Crystal & Space group & System & Method & Remark & Substitution energy E_sub [eV] \\
\hline
zirconium triselenide (ZrSe3) & P2_1/m & iron atom occupying a zirconium lattice site, sublattice concentration 1/8 & MACE-MPA-0 (machine-learned potential) & doubtful: it includes the strain energy of another functional's geometry & 4.67 \\
InGa3As2Sb2 & C2 & titanium atom occupying an indium lattice site, sublattice concentration 1/4 & MACE-MPA-0 (machine-learned potential) & - & 0.62 \\
Cs3CdCl5 & I4/mcm & gallium atom occupying a cadmium lattice site, sublattice concentration 1/4 & SevenNet-0 (machine-learned potential) & - & -0.22 \\
In7P6As & Imm2 & silicon atom occupying an indium lattice site (site 3 of 4), sublattice concentration 1/14 & PET-OMAD-S (machine-learned potential) & - & 0.31 \\
HfNbN2 & P-6m2 & bismuth atom occupying a niobium lattice site (site 1 of 2), sublattice concentration 1/12 & PET-OMat-S (machine-learned potential) & - & 5.81 \\
Ta10Ga6C & P-31m & germanium atom occupying a gallium lattice site, sublattice concentration 1/12 & DFT-PBEsol & - & -0.52 \\
CdZn7S8 & Pm & indium atom occupying a zinc lattice site (site 4 of 7), sublattice concentration 1/14 & optB88-vdW & doubtful: it includes the strain energy of another functional's geometry & 1.76 \\
Rb2HfF6 & P-3m1 & Na substituting for Rb, 1 in 6 & DFT-PBEsol & - & 0.69 \\
Ba3Sb2O & Pbam & lead atom occupying an antimony lattice site (site 2 of 2), sublattice concentration 1/16 & SCAN+rVV10 & doubtful: it includes the strain energy of another functional's geometry & 1.06 \\
cubic barium disilicide & - & gold atom occupying a silicon lattice site, sublattice concentration 1/16 & optB86b-vdW & doubtful: it includes the strain energy of another functional's geometry & -0.81 \\
KO2Cl & Cmcm & Se substituting for Cl, 1 in 8 & DFT-PBEsol & - & -1.51 \\
TaTi3Si2Ge2 & Pmm2 & niobium atom occupying a tantalum lattice site, sublattice concentration 1/4 & r2SCAN+SOC & doubtful: it includes the strain energy of another functional's geometry & -0.31 \\
Ni6BSi2 & P31m & gallium atom occupying a silicon lattice site, sublattice concentration 1/6 & DFT-r2SCAN & - & 0.74 \\
Ni3ZnAl2 & P4/mmm & lead atom occupying an aluminum lattice site, sublattice concentration 1/8 & DFT-r2SCAN & - & 3.16 \\
Pd5ZnP & P4/mmm & sulfur atom occupying a phosphorus lattice site, sublattice concentration 1/4 & PET-OMat-S (machine-learned potential) & - & 1.30 \\
In6AsSb5 & P1 & cadmium atom occupying an indium lattice site (site 3 of 6), sublattice concentration 1/18 & PET-OMAD-S (machine-learned potential) & - & 0.47 \\